According to LDA on r2SCAN+rVV10 geometries, an M-phase (P21/c) HfO<sub>2</sub> (-111) film with 6 layers of metal ions and vacuum on both sides (Hf-site Be doping in the outermost metal layer, 1 Be and 1 vacant O site per 44 Å² of film, uncapped) (remark: not checked against measurements) has a solution energy (taking up wurtzite BeO and giving off monoclinic HfO2) of 1.178 eV per Be and a change in vacuum-level offset upon doping (face nearer the dopants minus far face) of 0.29 eV.